First-principles data

We ran PET-OMat-S (machine-learned potential) on WMo5Pt2 (P-4m2) (remark: without LO-TO splitting) and found that its top optical phonon is 252 cm⁻¹.

We ran MACE-MPA-0 (machine-learned potential) on tetragonal Li2InGaTe4 (I-4) and found that its lowest optical phonon at the zone centre (negative if imaginary) is 45.51 cm⁻¹.

We ran vdW-DF-C09 on tetragonal HfRh2Ga (I4/mmm) and found that its density of states within about 0.2 eV of the Fermi level is 0.264 states/eV per atom and its mean Fermi velocity is 7.116 10⁵ m/s.

When MgCd2Hg2Se5 (I-4m2) (-3.6% uniaxial strain along [110]) is calculated with HISS, the calculated smallest direct gap is 1.217 eV, the energy relative to the unstrained cell is 3.130 meV/atom and the uniaxial stress, positive in tension is -0.934 GPa.